Simulation summary

When the (001) face of iron monoaluminide (space group Imma) (film thickness 16.3 Å) is calculated with r2SCAN, the magnetization M is 1.2 μB per atom.
We ran HSE06 on the (11-20) face of AuCrTe2 (space group R-3m) (film thickness 3.9 Å) and found that its magnetization M is 0.8 μB per atom.
When cobalt monoxide (space group P6_3mc) is calculated with HSE06 (remark: not the ground state), the magnetization M is 1.5 μB per atom.
When a (0001) film of Mn2Bi3 (about 9 Å thick) is calculated with HSE06, the magnetization M is 1.6 μB per atom.
When the (110) face of Rh4CoGa5 (space group P4/mmm) (film thickness 4.2 Å) is calculated with r2SCAN, the magnetization M is 0.2 μB per atom.
When GdMn2Si2 (space group I4/mmm) is calculated with r2SCAN, the magnetization M is 2.3 μB per atom. As measured, it has a saturation moment per atom of 0.874 μB (ThCr2Si2 type, powder, 4.2 K, at 20 kOe, Faraday method).
When GdAgSi (space group P-62m) is calculated with PBEsol, the magnetization M is 2.3 μB per atom.
We ran PBEsol on the (11-20) face of CoPt2Ni2 (space group R3m) (film thickness 9.2 Å) and found that its magnetization M is 0.8 μB per atom.